Calculated properties

We ran r²SCAN+rVV10 on tetragonal BiNb2Hf (space group P42/mmc) and found that its formation energy is -0.04 eV per atom.